formula  system  functional  log10 of the forward rate constant in s⁻¹ (200 °C)  log10 of the forward rate constant in s⁻¹ (300 °C)  log10 of the forward rate constant in s⁻¹ (400 °C)  log10 of the backward rate constant in s⁻¹ (300 °C, per site at unit coverages)
dissociation of adsorbed N2H4 into 2 adsorbed NH2 on Mo(110) with 2.7 preadsorbed N(CH3)2 per nm²  1.12 nm² cell  harmonic transition-state theory on RPBE//rev-vdW-DF2  12.0  12.2  12.4  -14.4